1. orthorhombic NiSi (Pnma), MnP structure with b < a < c, under (100) biaxial tension, equal in-plane strains, zero out-of-plane normal stress: r²SCAN lowest phonon frequency at 6% biaxial strain (small-supercell wavevectors, translational modes excluded, negative if imaginary) 2.29 THz
2. cubic GaAs (F-43m), [111] tensile test at a constant confining pressure of 8 GPa, other stresses relaxed, stress and strain measured from the hydrostatically compressed state: r²SCAN frequency of the softest non-translational phonon mode in a small supercell under 17.5% tensile strain (negative values denote imaginary modes) 2.00 THz
3. hexagonal BN (P63/mmc), layered hexagonal structure, in tension along [0001], other stresses relaxed: r²SCAN+rVV10 frequency of the softest non-translational phonon mode in a small supercell under 12.5% tensile strain (negative values denote imaginary modes) 0.62 THz
4. MoSi2 (I4/mmm), C11b structure, in biaxial tension in (110), equal strains in the plane, free along its normal: r²SCAN lowest phonon frequency at 8% biaxial strain (small-supercell wavevectors, translational modes excluded, negative if imaginary) 2.02 THz
5. W (Im-3m), in shear on (110) along [1-10], other stresses relaxed: r²SCAN frequency of the softest non-translational phonon mode in a small supercell under 14% shear strain (negative values denote imaginary modes) 2.75 THz
6. trigonal SiO2 (P3121), α-quartz, uniaxial compression along [0001], all other stress components relaxed: r²SCAN (remark: past the first instability in r2SCAN) lowest normal-mode frequency of a small supercell at 14% compression strain (center-of-mass translations omitted, negative for an unstable mode) -1.33 THz, lowest normal-mode frequency of a small supercell at 16% compression strain (center-of-mass translations omitted, negative for an unstable mode) -1.76 THz
7. cubic MgO (Fm-3m), (111)[11-2] shear loading, all other σij = 0: r²SCAN frequency of the softest non-translational phonon mode in a small supercell under 14% shear strain (negative values denote imaginary modes) 5.75 THz, frequency of the softest non-translational phonon mode in a small supercell under 17.5% shear strain (negative values denote imaginary modes) 4.59 THz
8. cubic Mo (Im-3m), [111] tensile test at a constant confining pressure of 8 GPa, other stresses relaxed, stress and strain measured from the hydrostatically compressed state: r²SCAN frequency of the softest non-translational phonon mode in a small supercell under 22.5% tensile strain (negative values denote imaginary modes) 1.33 THz
9. CdTe (F-43m), in tension along [100], other stresses relaxed: r²SCAN (remark: past the first instability in r2SCAN) frequency of the softest non-translational phonon mode in a small supercell under 32.5% tensile strain (negative values denote imaginary modes) -1.17 THz, frequency of the softest non-translational phonon mode in a small supercell under 35% tensile strain (negative values denote imaginary modes) -1.93 THz, frequency of the softest non-translational phonon mode in a small supercell under 40% tensile strain (negative values denote imaginary modes) -2.91 THz
10. rhombohedral LiNbO3 (R3c), LiNbO3-type crystal, 1D strain normal to (0001), transverse cell dimensions held constant: r²SCAN (remark: past the first instability in r2SCAN) frequency of the softest non-translational phonon mode in a small supercell under 12% tensile strain (negative values denote imaginary modes) 2.50 THz, frequency of the softest non-translational phonon mode in a small supercell under 15% tensile strain (negative values denote imaginary modes) 1.71 THz
11. ZrB2 (P6/mmm), AlB2-type structure, in shear on (11-22) along [11-2-3], other stresses relaxed: r²SCAN (remark: past the first instability in r2SCAN) frequency of the softest non-translational phonon mode in a small supercell under 21% shear strain (negative values denote imaginary modes) 1.89 THz, frequency of the softest non-translational phonon mode in a small supercell under 31.5% shear strain (negative values denote imaginary modes) -8.86 THz
12. cubic Cu (Fm-3m), (110)[001] shear loading, all other σij = 0: r²SCAN frequency of the softest non-translational phonon mode in a small supercell under 14% shear strain (negative values denote imaginary modes) 2.00 THz, frequency of the softest non-translational phonon mode in a small supercell under 17.5% shear strain (negative values denote imaginary modes) 1.22 THz